1. La2Pt6Zn (P-3m1): r²SCAN dNN(Pt–Zn) 2.56 Å, dNN(La–Pt) 2.99 Å